First-principles data

monoclinic gallium sesquioxide, N interstitial by DD-RSH-CAM (remark: a lower state may be missing; a charge may not be stable; the host's gap may be too wide; the guest may have taken a host atom's site; this method missed its lab check) -> ε(0/3−) − Ev 5.50 eV, Ec − ε(0/3−) 0.25 eV
3C-carborundum [F-43m], Bi substituting for Si by HSE06 + a hydrogenic model with r2SCAN's band mass (remark: spin-orbit coupling matters here, and is left out; this method missed its lab check) -> ε(+/0) − Ev 2.19 eV, Ec − ε(+/0) 0.04 eV
ferroelectric LiTaO3 [R3c], Na on Li's site by HSE06 (remark: the carriers may be the host's own; a charge may not be stable; the host's gap is unsure) -> ε(4+/3+) − Ev 0.61 eV, Ec − ε(4+/3+) 4.88 eV
bixbyite diindium trioxide [Ia-3], Co substituting for In, minimum-energy configuration at every charge state by HSE06 (remark: not checked against measurements) -> ε(+/0) − Ev 0.90 eV, pressure coefficient of the energy separation from the VBM up to the (+1/0) level 26 meV/GPa, pressure coefficient of the (+1/0) transition level relative to the conduction band, as depth below the CBM 11 meV/GPa
wurtzite gallium mononitride, Ir interstitial, spin magnetic moments of 1 and 0 μB in charge states 0 and -1, respectively by r2SCAN (remark: this method missed its lab check) -> ε(0/−) − Ev 2.03 eV, Ec − ε(0/−) 0.33 eV
alpha-quartz SiO2 [P3221], Ag on Si's site by G₀W₀@r2SCAN + r2SCAN relaxation energies (remark: less sure for a partly filled d or f shell; an unsure finite-size correction; the host's gap may be too narrow; not converged with the cell's size; not checked against measurements) -> ε(−/2−) − Ev 5.43 eV, ε(2−/3−) − Ev 7.64 eV
HfZrO4 [P21], W on Zr's site, an ordered alloy by HSE06 (remark: spin-orbit coupling matters here, and is left out; less sure for a partly filled d or f shell; the host's gap may be too narrow) -> ε(−/3−) − Ev 5.11 eV, Ec − ε(−/3−) 0.64 eV
alpha-aluminum(III) oxide [R-3c], Ir interstitial, spin magnetic moments of 0 and 1 μB in charge states -1 and -2, respectively by DD-r2SCAN (remark: the same atoms are lower as another defect) -> ε(−/2−) − Ev 8.12 eV, Ec − ε(−/2−) 2.03 eV